First-principles data

marcasite-type RuAs2 (Pnnm) | r2SCAN shifted to the HSE06 gap | n(0) 4.11 | ε_inf 16.9 | RI at 589 nm 4.99 | birefringence in the long-wavelength limit 0.568 | birefringence value (Δn) at λ = 589 nm 0.692 | direct optical absorption onset E_onset at 1 μm⁻¹ 1.57 eV
C7H5ClN2O3 (No. 14) | r2SCAN+rVV10 shifted to the HSE06 gap | n(0) 1.85 | ε_inf 3.43 | RI at 589 nm 1.93 | birefringence in the long-wavelength limit 0.311 | birefringence value (Δn) at λ = 589 nm 0.360 | Abbe coefficient 14
NaRu(PO4)2 (No. 148) | r2SCAN shifted to the HSE06 gap | n(0) 2.14 | ε_inf 4.60 | RI at 589 nm 2.63 | birefringence in the long-wavelength limit 0.025 | birefringence value (Δn) at λ = 589 nm 0.379 | direct optical absorption onset E_onset at 1 μm⁻¹ 2.12 eV
TlAlPo2 (No. 140) | r2SCAN shifted to the HSE06 gap + SOC | n(0) 4.01 | ε_inf 16.1 | RI at 589 nm 4.10 | birefringence in the long-wavelength limit 0.002 | birefringence value (Δn) at λ = 589 nm 0.642 | direct optical absorption onset E_onset at 1 μm⁻¹ 0.59 eV
SnS2 (No. 166) | r2SCAN+rVV10 shifted to the HSE06 gap | n(0) 2.62 | ε_inf 6.88 | RI at 589 nm 2.81 | birefringence in the long-wavelength limit 0.136 | birefringence value (Δn) at λ = 589 nm 0.127 | direct optical absorption onset E_onset at 1 μm⁻¹ 2.56 eV [measured: SnS2 (CdI2 type, P-3m1): size of the birefringence = 0.69 (single crystal, at 690 nm); SnS2 (P-3m1): refractive index = 2.85 (at 589 nm, middle principal value), electronic permittivity = 5.7 (along c, infrared reflectivity)]
CaAgAs (No. 129) | r2SCAN shifted to the HSE06 gap | n(0) 3.62 | ε_inf 13.1 | RI at 589 nm 3.92 | birefringence in the long-wavelength limit 0.134 | birefringence value (Δn) at λ = 589 nm 0.986 | direct optical absorption onset E_onset at 1 μm⁻¹ 0.40 eV
BaSrNi4V4O16 (No. 120) | r2SCAN+U shifted to the HSE06 gap | n(0) 2.12 | ε_inf 4.50 | RI at 589 nm 2.19 | birefringence in the long-wavelength limit 0.035 | birefringence value (Δn) at λ = 589 nm 0.038 | Abbe coefficient 23
TlAlCr2O8 (No. 12) | r2SCAN shifted to the HSE06 gap | n(0) 2.11 | ε_inf 4.44 | RI at 589 nm 2.21 | birefringence in the long-wavelength limit 0.078 | birefringence value (Δn) at λ = 589 nm 0.086 | Abbe coefficient 13
K2TlCd2F7 (No. 139) | r2SCAN shifted to the HSE06 gap | n(0) 1.56 | ε_inf 2.43 | RI at 589 nm 1.58 | birefringence in the long-wavelength limit 0.001 | birefringence value (Δn) at λ = 589 nm 0.001 | Abbe coefficient 49
Co2HAsO6 (No. 1) | r2SCAN+U shifted to the HSE06 gap | n(0) 2.26 | ε_inf 5.10 | RI at 589 nm 2.46 | birefringence in the long-wavelength limit 0.196 | birefringence value (Δn) at λ = 589 nm 0.340 | direct optical absorption onset E_onset at 1 μm⁻¹ 2.58 eV
CuMo3O10·H2O (No. 62) | r2SCAN shifted to the HSE06 gap | n(0) 2.08 | ε_inf 4.31 | RI at 589 nm 2.14 | birefringence in the long-wavelength limit 0.081 | birefringence value (Δn) at λ = 589 nm 0.083 | Abbe coefficient 24
GdYO2Se (P3m1) | r2SCAN shifted to the HSE06 gap | n(0) 2.24 | ε_inf 5.04 | RI at 589 nm 2.32 | birefringence in the long-wavelength limit 0.039 | birefringence value (Δn) at λ = 589 nm 0.041 | Abbe coefficient 24
K3GeTe3 (No. 15) | r2SCAN+rVV10 shifted to the HSE06 gap | n(0) 2.35 | ε_inf 5.53 | RI at 589 nm 2.88 | birefringence in the long-wavelength limit 0.137 | birefringence value (Δn) at λ = 589 nm 0.433 | direct optical absorption onset E_onset at 1 μm⁻¹ 2.04 eV
KTl2InF6 (No. 87) | r2SCAN shifted to the HSE06 gap | n(0) 1.67 | ε_inf 2.80 | RI at 589 nm 1.70 | birefringence in the long-wavelength limit 0.004 | birefringence value (Δn) at λ = 589 nm 0.001 | Abbe coefficient 35
Li2SrThF8 (I-4) | r2SCAN shifted to the HSE06 gap | n(0) 1.47 | ε_inf 2.16 | RI at 589 nm 1.48 | birefringence in the long-wavelength limit 0.016 | birefringence value (Δn) at λ = 589 nm 0.016 | Abbe coefficient 100
LiIn(CO3)2 (No. 148) | r2SCAN shifted to the HSE06 gap | n(0) 1.72 | ε_inf 2.95 | RI at 589 nm 1.74 | birefringence in the long-wavelength limit 0.210 | birefringence value (Δn) at λ = 589 nm 0.221 | Abbe coefficient 55
LuCuSeS (No. 156) | r2SCAN shifted to the HSE06 gap | n(0) 2.73 | ε_inf 7.43 | RI at 589 nm 2.99 | birefringence in the long-wavelength limit 0.048 | birefringence value (Δn) at λ = 589 nm 0.074 | direct optical absorption onset E_onset at 1 μm⁻¹ 2.79 eV
CaAu2O4 (No. 88) | r2SCAN shifted to the HSE06 gap | n(0) 2.38 | ε_inf 5.68 | RI at 589 nm 2.49 | birefringence in the long-wavelength limit 0.183 | birefringence value (Δn) at λ = 589 nm 0.208 | Abbe coefficient 18
Sc2NiPtSb2 (No. 6) | r2SCAN shifted to the HSE06 gap + SOC | n(0) 4.01 | ε_inf 16.1 | RI at 589 nm 4.71 | birefringence in the long-wavelength limit 0.032 | birefringence value (Δn) at λ = 589 nm 0.105 | direct optical absorption onset E_onset at 1 μm⁻¹ 1.23 eV
C21H30AgF6Sb (No. 146) | r2SCAN+rVV10 shifted to the HSE06 gap | n(0) 1.67 | ε_inf 2.78 | RI at 589 nm 1.69 | birefringence in the long-wavelength limit 0.076 | birefringence value (Δn) at λ = 589 nm 0.089 | Abbe coefficient 40
CH3N2ORb (No. 61) | r2SCAN+rVV10 shifted to the HSE06 gap | n(0) 1.63 | ε_inf 2.65 | RI at 589 nm 1.65 | birefringence in the long-wavelength limit 0.075 | birefringence value (Δn) at λ = 589 nm 0.081 | Abbe coefficient 50
Li4Ba3Si2N6 (No. 12) | r2SCAN shifted to the HSE06 gap | n(0) 2.27 | ε_inf 5.16 | RI at 589 nm 2.39 | birefringence in the long-wavelength limit 0.126 | birefringence value (Δn) at λ = 589 nm 0.191 | direct optical absorption onset E_onset at 1 μm⁻¹ 2.73 eV
CsSm2CuS4 (Cmcm) | r2SCAN+rVV10 shifted to the HSE06 gap | n(0) 2.40 | ε_inf 5.77 | RI at 589 nm 2.56 | birefringence in the long-wavelength limit 0.130 | birefringence value (Δn) at λ = 589 nm 0.203 | direct optical absorption onset E_onset at 1 μm⁻¹ 3.16 eV
LiScGeSe3 (P21/m) | r2SCAN+rVV10 shifted to the HSE06 gap | n(0) 2.92 | ε_inf 8.55 | RI at 589 nm 3.39 | birefringence in the long-wavelength limit 0.386 | birefringence value (Δn) at λ = 589 nm 0.715 | direct optical absorption onset E_onset at 1 μm⁻¹ 1.77 eV
LaMoF6 (C2/m) | r2SCAN+U shifted to the HSE06 gap | n(0) 1.62 | ε_inf 2.62 | RI at 589 nm 1.63 | birefringence in the long-wavelength limit 0.068 | birefringence value (Δn) at λ = 589 nm 0.072 | Abbe coefficient 61
Cs2RbMgBr5 (No. 71) | r2SCAN+rVV10 shifted to the HSE06 gap | n(0) 1.69 | ε_inf 2.85 | RI at 589 nm 1.72 | birefringence in the long-wavelength limit 0.020 | birefringence value (Δn) at λ = 589 nm 0.022 | Abbe coefficient 37
TlBa2LaSe4 (No. 10) | r2SCAN+rVV10 shifted to the HSE06 gap | n(0) 2.48 | ε_inf 6.15 | RI at 589 nm 2.71 | birefringence in the long-wavelength limit 0.078 | birefringence value (Δn) at λ = 589 nm 0.137 | direct optical absorption onset E_onset at 1 μm⁻¹ 2.53 eV
Pb4Ti2Ta2O13 (No. 44) | r2SCAN shifted to the HSE06 gap | n(0) 2.43 | ε_inf 5.89 | RI at 589 nm 2.55 | birefringence in the long-wavelength limit 0.092 | birefringence value (Δn) at λ = 589 nm 0.109 | Abbe coefficient 16
ordered Hg0.5Zn0.5S (No. 160) | r2SCAN shifted to the HSE06 gap | n(0) 2.56 | ε_inf 6.55 | RI at 589 nm 2.75 | birefringence in the long-wavelength limit 0.086 | birefringence value (Δn) at λ = 589 nm 0.259 | direct optical absorption onset E_onset at 1 μm⁻¹ 1.43 eV
C20H31N8O11V3Zn2 (No. 1) | r2SCAN+rVV10 shifted to the HSE06 gap | n(0) 1.78 | ε_inf 3.15 | RI at 589 nm 1.81 | birefringence in the long-wavelength limit 0.122 | birefringence value (Δn) at λ = 589 nm 0.131 | Abbe coefficient 27
FeAl(BO3)2 (R-3) | r2SCAN+U shifted to the HSE06 gap | n(0) 1.87 | ε_inf 3.50 | RI at 589 nm 1.92 | birefringence in the long-wavelength limit 0.064 | birefringence value (Δn) at λ = 589 nm 0.066 | Abbe coefficient 26
CsPaB2O6 (No. 31) | r2SCAN shifted to the HSE06 gap | n(0) 1.68 | ε_inf 2.81 | RI at 589 nm 1.70 | birefringence in the long-wavelength limit 0.026 | birefringence value (Δn) at λ = 589 nm 0.029 | Abbe coefficient 45